First-principles data

1. C (C2/m): r2SCAN average C-site bond length (4 nearest neighbors) 1.548 Å
2. CGeSi3 (C2/m): r2SCAN average C-site bond length (4 nearest neighbors) 1.949 Å